PBEsol on r2SCAN+rVV10 geometries predicts that a vacuum-separated Hf₀.₅Zr₀.₅O₂ (001) slab containing 4 cation planes and constructed from the non-centrosymmetric orthorhombic structure (space group Pca2_1) (P along c, Hf and Zr ordered on alternate planes, 1×2 in-plane supercell, transfer of 1 O²⁻ per 53 Å² from the negative side to the positive side) (remark: not checked against measurements; it may have no barrier to the lower form; rough, as the bare film leaves this phase; only metastable) has an energy change relative to the bare film per pair of surface charges added (negative = favorable) of 2.659 eV.
PBEsol on r2SCAN+rVV10 geometries gives a vacuum-separated HfO₂ (101) slab containing 8 cation planes and constructed from the non-centrosymmetric orthorhombic structure (space group Pca2_1) (polar axis ∥ c, biaxial strain ε = -1.5%, 1 × (OH⁻ on the +P face, H⁺ on the −P face) added per 35 Å² surface cell) (remark: not checked against measurements; rough, as the bare film leaves this phase) a reaction energy relative to the bare film per pair of charges added to the surfaces, with uptake of H₂O (negative if favorable) of -3.205 eV.
HSE06 on r2SCAN+rVV10 geometries gives a vacuum-separated ZrO₂ (001) slab containing 6 cation planes and constructed from the non-centrosymmetric orthorhombic structure (space group Pca2_1) (bulk polarization along c, 1×2 supercell, OH⁻ on the positive termination and H⁺ on the negative one, each at a coverage of 2 per 53 Å² cell) (remark: not checked against measurements; rough, as the bare film leaves this phase) a reaction energy relative to the bare film per pair of charges added to the surfaces, with uptake of H₂O (negative if favorable) of -1.233 eV.